{"formula": "aqueous [OsO4]", "case": "tetrahedral, singlet", "xc": "ωB97M-V/SMD//B3LYP-D4 with no outer waters", "IAO charge on Os [e]": 2.40, "mean intrinsic atomic orbital (IAO) charge per oxo group [e]": -0.60}